Simulation summary

DFT (r2SCAN) predicts that a 2D sheet of CdSe (cadmium selenide) (remark: doubtful) has an ionization potential of 6.1 eV.
HSE06@PBE gives a 2D sheet of WSSe (-0.5% biaxial strain in its plane) an ionization potential of 5.5 eV.
DFT (PBEsol) gives a 2D sheet of W2MoS4Se2 (+2% biaxial strain in its plane) (remark: doubtful) an ionization potential of 5.8 eV.
DFT (PBE) gives a 2D sheet of W2SeTe3 (remark: doubtful) an ionization potential of 4.9 eV.